{"compound": "Co3Ni", "space_group": "P63/mmc", "method": "r²SCAN", "formation energy [eV/atom]": -0.02}
{"compound": "LaCuOS", "space_group": "P4/nmm", "system": "(102) surface", "method": "r²SCAN", "surface energy [J/m2]": 0.65}
{"compound": "GaSi2As", "space_group": "R3m", "method": "r2SCAN+rVV10", "volume [Å³/atom]": 21.2}
{"compound": "2H-VS2", "method": "r2SCAN+rVV10", "largest atomic moment [μB]": 0.92, "magnetisation [T]": 0.00, "lead of parallel spins over the best other order [meV per magnetic atom]": -1}
{"compound": "LuReC2(10-10) slab", "space_group": "P63/mmc", "method": "r²SCAN", "surface energy [J/m2]": 2.49}
{"compound": "Ba2MgTeS2", "space_group": "Pnma", "method": "HSE06", "calculated least direct gap [eV]": 2.47}
{"compound": "CuVO4", "space_group": "C2/c", "method": "r2SCAN+U", "volume [Å³/atom]": 14.9}
{"compound": "AlRh2S4", "space_group": "C2/m", "system": "(22-1) surface", "method": "r2SCAN+rVV10", "surface energy [J/m2]": 0.96}
{"compound": "Sr3(AsO4)2", "space_group": "R-3m", "system": "atoms: as cut", "method": "G0W0@r2SCAN", "calculated band gap by G0W0 [eV]": 7.39}
{"compound": "alpha-WO3", "space_group": "P4/nmm", "method": "r²SCAN", "density [g/cm³]": 6.90, "energy above competing phases [meV/atom]": 10, "cohesive energy [eV/atom]": 6.43, "lab value": "WO3 (P21/c): density = 7.16 g/cm³ (specific gravity), cohesive energy = 6.3217 eV per atom (enthalpy of atomisation at 298.15 K)"}
{"compound": "CoSi4", "space_group": "P3121", "method": "r²SCAN", "bulk modulus [GPa]": 133}
{"compound": "CsScF4", "space_group": "Ama2", "method": "HSE06", "calculated least direct gap [eV]": 8.93}
{"compound": "Li2ZnNi3O8", "space_group": "P213", "method": "r²SCAN", "density [g/cm³]": 4.93, "energy above competing phases [meV/atom]": -4, "cohesive energy [eV/atom]": 4.33}
{"compound": "Na2TiN2", "space_group": "C2/c", "method": "G0W0@r2SCAN", "calculated least direct gap by G0W0 with spin-orbit coupling [eV]": 3.56, "calculated excess of the least direct gap over the band gap by G0W0 with spin-orbit coupling [eV]": 0.24}
{"compound": "Mg11Zn4TiS16", "space_group": "I4/mmm", "system": "(100) surface", "method": "r²SCAN", "surface energy [J/m2]": 0.50}
{"compound": "Na6WN4", "space_group": "P42/nmc", "method": "HSE06", "calculated least direct gap [eV]": 2.42, "calculated band gap with spin-orbit coupling [eV]": 2.42}